With harmonic transition-state theory on r2SCAN+rVV10//rev-vdW-DF2, we obtain for the reaction Al(N(CH3)2)2(Me-amd)* → Al(N(CH3)2)(Me-amd)* + N(CH3)2* on Al/Ru-terminated RuAl(110) (Me-amd: N,N'-dimethylacetamidinate) (remark: the same calculation in rev-vdW-DF2 missed its lab check on barriers; the slab's lower magnetic state isn't used) a log10 of the forward rate constant in s⁻¹ at 200 °C of 8.0, a log10 of the forward rate constant in s⁻¹ at 300 °C of 8.9, a log10 of the forward rate constant in s⁻¹ at 400 °C of 9.4, a log₁₀(k_−1/s⁻¹), reverse step, per site with θ = 1 for each reacting adsorbate, T = 300 °C of 4.0 and a log₁₀ of the surface reaction probability per collision from the gas phase at 300 °C of 0.0. Calculations on a C atom (in a molecule with no bond to the surface; bonded to 2 H and 2 C; one of 5 alike) of intact adsorbed (1,5-cyclooctadiene)(ethylcyclopentadienyl)iridium on α-cristobalite SiO₂(101) surface with 4.9 single silanol groups per nm² (surface coverage 0.61 nm⁻²) with PBEsol ΔSCF on r2SCAN+rVV10 geometries (remark: not checked against measurements) yield a core-level C 1s binding-energy shift (relative to C bonded to 2 H and 2 C in gaseous Ir(EtCp)(cod), a mean over 5 such atoms) of 0.01 eV. With hybrid DFT (HSE06), we obtain for the Sc–C complex (Sc_Hf–C_O) in monoclinic hafnia (space group P2₁/c) (charge 0, spin 1/2, on the O site with 3 Hf at a mean 2.08 Å, about C1 symmetry, nucleus: Hf with 6 O at 2.01 to 2.29 Å and 1 C at 2.49 Å, 2.49 Å from the atom with the most spin) a Voronoi spin population of the atom of 0.073 electrons, a s-projected spin magnetization within the atom's PAW sphere of 0.002 electrons, a spin-up minus spin-down p occupation in the atom's PAW sphere of 0.004 electrons and a d contribution to the site's PAW-sphere spin magnetisation of 0.056 electrons. Calculations on an In atom (bonded to 5 O; to 6 O without the defect; 3.97 Å from the defect) at an O vacancy holding one H (charge +1; as H on metal; the missing O was bonded to 1 In, 1 Ga and 2 Zn; nearest metals In at 2.0 Å, Zn at 2.1 Å, Zn at 2.3 Å, Ga at 2.5 Å and In at 3.6 Å) in amorphous multicomponent oxide with In, Ga and Zn cations in a mole ratio of 3:2:1 with DFT (r2SCAN) (remark: not checked against measurements; a learned potential made the glass; includes a lasting rearrangement of the glass; without the cell's charged background, about 0.2 eV higher per unit of positive charge; with the core hole its sign may differ) yield an initial-state In 1s core-level binding energy shift relative to the In average in the defect-free film of 0.87 eV and an initial-state In 1s core-level binding energy shift relative to the same atom in the defect-free structure of 0.19 eV. Calculations on the removal of one surface atom as GeCl(g) on Ge(111), with one H on each top Ge atom, after replacing 2.4 H per nm² by Cl (1.25 nm² cell) with rev-vdW-DF2//r2SCAN+rVV10 (remark: not checked against measurements; an upper bound) yield a removal energy of the most easily removed site found, with surface species providing any ligands of 4.13 eV. With r2SCAN+rVV10, we obtain for the band of the O-H stretch of OH bonded to two Al (the lower in wavenumber of 2 such; one mode per cell) at the reacting site before the step O-H* + RuCp2 → O-Ru(C5H5)* + CpH on hydroxylated alpha-Al₂O₃ (0001) carrying 15.3 × 10¹⁴ bridging OH/cm² (in-plane cell area of 1.4 nm²) (remark: such values missed their lab check in r2SCAN+rVV10) a harmonic frequency of 3806 cm-1, an anharmonic wavenumber estimated from a Morse potential of 3619 cm-1 and a ν̃_harm with H replaced by ²H of 2769 cm-1. Calculations on cubic SrTiO3 (Pm-3m) with Nb on 12.5% of the Ti sites (2.1×10²¹ cm⁻³) (periodic array of neutral dopants, at the undoped r2SCAN lattice) with DFT (r2SCAN) (remark: the same calculation in HSE06 missed its lab check; forms that distort the whole host were lower) yield a spin–orbit coupling (SOC) correction to the optical mass for rigid-band filling of the pure host to the same electron density of 0.0 %. Calculations on N on O's site next to a vacancy of La in hexagonal La2O3 (space group P-3m1) (charge +1, at a 4-fold site of O, C1 symmetry, local vibrational mode: the 2nd highest of 3, an asymmetric O-N-O stretch) with RPBE at r2SCAN's lattice (remark: its lab check passed, but had no case like this) yield a harmonic vibrational frequency of 786 cm-1. Calculations on the band of the scissor of SiH2 bonded to N and O (one mode per cell) at the reacting site before the step O-H* + O-SiH2(NHtBu)* → (O)2SiH2* + tBuNH2 (earlier: SiH2(NHtBu)2 binds at O-H and loses NHtBu as tBuNH2) on a-InGaZnO₄ with 6.9 surface OH sites per nm² (in-plane cell area of 1.2 nm²) with r2SCAN+rVV10 (remark: not checked against measurements; one small patch, and a learned potential made the glass) yield an IR intensity per cell with the field normal to the surface of 0.1 km/mol. Calculations on the Ge–Fe complex (Ge_Ga–Fe_Ga) in wurtzite gallium nitride (space group P6₃mc) (charge +1, spin 5/2, about Cs symmetry, nucleus: Ga with 4 N at 1.94 to 1.95 Å, 3.18 Å from the atom with the most spin, mean of 2 alike) with r2SCAN on HSE06 geometries (remark: the sign means little, as η is near 1) yield a CQ(⁶⁹Ga) of 3.66 MHz. Calculations on polar orthorhombic HfO₂ (space group 29) with cation-site Ag at 6.25% and compensating O vacancies on 4.69% of the O sublattice (mechanically free, single Hf₃₀Ag₂O₆₁ SQS, monodomain, long axis as 1, polarization as 3, sign of P taken from the fluorite reference) with DFT (PBEsol) (remark: not checked against measurements) yield a C11 of 308 GPa, a C22 of 353 GPa, a C33 of 370 GPa, a C23 of 127 GPa, a C13 of 119 GPa and a C12 of 140 GPa. With rev-vdW-DF2, we obtain for the reaction SiHCH3* → CH3* + SiH* on Co/Si-terminated CoSi2(110) (remark: not checked against measurements) a reaction energy with each species adsorbed separately of -0.04 eV.